First-principles data

## am-InGaZnO4, O atom (neighbours Ga at 1.82 Å (which has 3 O), Ga at 1.85 Å (4 O), Zn at 1.97 Å (4 O); 2.85 Å from the defect) at an O vacancy (charge +1; the missing O was bonded to 1 In, 1 Ga and 1 Zn; nearest metals Ga at 1.7 Å, Zn at 2.1 Å, In at 2.4 Å, Zn at 3.0 Å and Ga at 3.5 Å)
LAK on r²SCAN geometries results
remark: a learned potential made the glass; this form is never the stable one in HSE06
site-projected s spin magnetisation (PAW sphere): 0.005 electrons
l = 1 projected spin population in the atom's PAW augmentation sphere: 0.051 electrons

## non-crystalline Ga-Zn oxide of metal composition Ga:Zn = 1:5, Zn atom (neighbours O at 1.90, 1.93, 1.99 and 2.00 Å; nearest metal Zn at 2.74 Å; 4.1 Å from the defect) at an O vacancy holding one H (charge 0; as H on metal; the missing O was bonded to 1 Ga and 3 Zn; nearest metals Ga at 1.7 Å, Zn at 2.0 Å, Zn at 2.0 Å, Zn at 2.2 Å and Zn at 3.1 Å)
r2SCAN meta-GGA results
remark: a learned potential made the glass; this form is never the stable one in HSE06
site-projected s spin magnetisation (PAW sphere): 0.003 electrons
l = 1 projected spin population in the atom's PAW augmentation sphere: 0.003 electrons
local d spin magnetization in the PAW sphere: 0.002 electrons

## amorphous Ga-Zn oxide (Ga:Zn = 5:1), O atom (neighbours Zn at 1.94 Å (which has 4 O), Ga at 1.96 Å (5 O), Ga at 2.06 Å (4 O), Zn at 2.16 Å (4 O); 3.0 Å from the defect) at an O vacancy holding two H (charge +1; as one H on metal and a hydroxyl; the missing O was bonded to 3 Ga; nearest metals Ga at 1.8 Å, Ga at 1.9 Å, Ga at 2.3 Å, Zn at 2.8 Å and Ga at 3.0 Å)
r2SCAN meta-GGA results
remark: a learned potential made the glass; this form is never the stable one in HSE06
site-projected s spin magnetisation (PAW sphere): 0.009 electrons
l = 1 projected spin population in the atom's PAW augmentation sphere: 0.065 electrons

## non-crystalline Ga-Zn oxide of metal composition Ga:Zn = 1:1, Ga atom (neighbours O at 1.83, 1.84 and 1.96 Å; nearest metal Zn at 3.01 Å; 1.69 Å from the defect) with the most spin in its sphere at an O vacancy (charge +1; the missing O was bonded to 1 Ga and 2 Zn; nearest metals Ga at 1.7 Å, Zn at 2.0 Å, Zn at 2.1 Å, Zn at 2.9 Å and Zn at 3.8 Å)
r2SCAN meta-GGA results
remark: a learned potential made the glass; this form is never the stable one in HSE06
site-projected s spin magnetisation (PAW sphere): 0.117 electrons
l = 1 projected spin population in the atom's PAW augmentation sphere: 0.116 electrons
local d spin magnetization in the PAW sphere: 0.004 electrons